DFT results

When Ni3SeS (P3, #143) (3:3 superlattice) is calculated with PET-OMat-S (machine-learned potential), the average volume per atom is 14.3 Å³/atom.

When GaCuSeS (I2_12_12_1, #24) (3:3 superlattice) is calculated with BLYP, the hole effective mass m_h* harmonically averaged over directions is 0.187 m0.

When an ultrathin sheet of WSe2 is calculated with hybrid DFT (HSE06) (remark: doubtful: the step to a band edge, which was taken from another method's bands, may not hold here), the calculated energy gap is 2.23 eV.

We ran DFT-PBEsol on NbSiC2 (P6_3mc, #186) and found that its enthalpy of formation is 0.14 eV/atom.

When ZrSc2As2S2 (Pmmm, #47) is calculated with WC, the D(E) averaged from about 0.4 eV below to about 0.4 eV above E_F is 0.358 states/eV per atom.

We ran SCAN on VSiC2 (P6_3mc, #186) and found that its calculated energy gap is 0.00 eV.

We ran PBE+D3(BJ) on NbWS2Te2 (P3m1) and found that its enthalpy of formation is -0.61 eV/atom.

When a sheet of Bi2SeTe2 (two layers, parallel, Te over Bi) is calculated with MS2, the calculated energy gap is 0.68 eV.